DFT results

Q: What does GGA-PBE give for the (110) surface of 3C-SiC (F-43m) (7.7 Å film, hydrogen-capped)?
A: The nucleus-to-nucleus film thickness excluding hydrogen atoms is 6.160 Å and the shortest distance between non-H atoms is 1.874 Å.

Task: estimate the GGA-PBEsol result for the (110) face of zinc-blende Si0.5Ge0.5 (hydrogen-terminated film, 3.9 Å thick).
Answer: nucleus-to-nucleus film thickness excluding hydrogen atoms 1.923 Å and shortest distance between non-H atoms 2.385 Å

Q: What does r²SCAN give for the (10-11) face of carbon (C) (R-3) (hydrogen-terminated film, 13.4 Å thick)?
A: The nucleus-to-nucleus film thickness excluding hydrogen atoms is 12.59 Å and the shortest distance between non-H atoms is 1.455 Å.

Q: What does GGA-PBEsol give for the (10-10) face of ordered Ge0.75Sn0.25 (P-3m1) (hydrogen-terminated film, 14.4 Å thick)?
A: The nucleus-to-nucleus film thickness excluding hydrogen atoms is 13.38 Å and the shortest distance between non-H atoms is 2.439 Å.

Q: What does r²SCAN give for the (111) face of c-silicon (hydrogen-terminated film, 15.7 Å thick)?
A: The nucleus-to-nucleus film thickness excluding hydrogen atoms is 13.29 Å and the shortest distance between non-H atoms is 2.347 Å.

Q: What does GGA-PBEsol give for the (0001) surface of SnGe (R-3m) (14.1 Å film, hydrogen-capped)?
A: The nucleus-to-nucleus film thickness excluding hydrogen atoms is 11.18 Å and the shortest distance between non-H atoms is 2.455 Å.

Task: estimate the GGA-PBE result for the (001) face of diamond cubic tin (hydrogen-terminated film, 11.6 Å thick).
Answer: nucleus-to-nucleus film thickness excluding hydrogen atoms 9.802 Å and shortest distance between non-H atoms 2.851 Å

Task: estimate the GGA-PBE result for the (11-20) face of ordered Si0.5Sn0.5 (P3m1) (hydrogen-terminated film, 8.5 Å thick).
Answer: nucleus-to-nucleus film thickness excluding hydrogen atoms 6.990 Å and shortest distance between non-H atoms 2.389 Å

Q: What does GGA-PBEsol give for the (100) surface of GeSi5 (I-4m2) (3.9 Å film, hydrogen-capped)?
A: The nucleus-to-nucleus film thickness excluding hydrogen atoms is 1.945 Å and the shortest distance between non-H atoms is 2.341 Å.

Task: estimate the GGA-PBEsol result for the (100) face of Ge5Si (Imm2) (hydrogen-terminated film, 4.0 Å thick).
Answer: nucleus-to-nucleus film thickness excluding hydrogen atoms 1.943 Å and shortest distance between non-H atoms 2.383 Å

Q: What does GGA-PBE give for the (010) face of SnGeSi (Cm) (hydrogen-terminated film, 8.4 Å thick)?
A: The nucleus-to-nucleus film thickness excluding hydrogen atoms is 6.385 Å and the shortest distance between non-H atoms is 2.353 Å.

Task: estimate the GGA-PBE result for the (001) surface of GeSi2 (C2/c) (6.5 Å film, hydrogen-capped).
Answer: nucleus-to-nucleus film thickness excluding hydrogen atoms 3.980 Å and shortest distance between non-H atoms 2.353 Å

Task: estimate the GGA-PBEsol result for the (100) surface of Si3GeSn2 (Imm2) (4.1 Å film, hydrogen-capped).
Answer: nucleus-to-nucleus film thickness excluding hydrogen atoms 2.341 Å and shortest distance between non-H atoms 2.333 Å

Q: What does GGA-PBEsol give for the (10-10) face of ordered Ge0.75Si0.25 (P63mc) (hydrogen-terminated film, 3.4 Å thick)?
A: The nucleus-to-nucleus film thickness excluding hydrogen atoms is 2.251 Å and the shortest distance between non-H atoms is 2.392 Å.

Q: What does GGA-PBEsol give for the (110) face of ordered Sn0.25Si0.25Ge0.5 (I-42d) (hydrogen-terminated film, 8.2 Å thick)?
A: The nucleus-to-nucleus film thickness excluding hydrogen atoms is 6.344 Å and the shortest distance between non-H atoms is 2.382 Å.

Task: estimate the GGA-PBEsol result for the (11-20) face of ordered Si0.5Ge0.25Sn0.25 (R3m) (hydrogen-terminated film, 6.1 Å thick).
Answer: nucleus-to-nucleus film thickness excluding hydrogen atoms 4.215 Å and shortest distance between non-H atoms 2.388 Å